Calculated properties

monoclinic VCr₃Mn₂ (Cm) by r²SCAN -> electrons per atom (filled shells, V 3d) 4.0, band centre from the Fermi level (filled shells, V 3d) -1.96 eV, electrons per atom (filled shells, Cr 3d) 5.1, band centre from the Fermi level (filled shells, Cr 3d) -2.56 eV, electrons per atom (filled shells, Mn 3d) 5.6, band centre from the Fermi level (filled shells, Mn 3d) -3.39 eV
monoclinic C₁₂H₁₂CuN₂O₆ (Cc) by r2SCAN+rVV10 -> electrons per atom (filled shells, C 2p) 2.7, band centre from the valence band top (filled shells, C 2p) -5.55 eV, electrons per atom (filled shells, O 2p) 4.8, band centre from the valence band top (filled shells, O 2p) -3.79 eV
tetragonal MnPd₁₄Cu (P4/mmm) by r²SCAN -> elastic constant (C11) 278 GPa, elastic constant (C12) 94.4 GPa, elastic constant (C13) 156 GPa, elastic constant (C33) 222 GPa, elastic constant (C44) 84.2 GPa, elastic constant (C66) 30.9 GPa
monoclinic Au(SeH)Se (C2/m) by r2SCAN+rVV10 -> volume 20.3 Å³/atom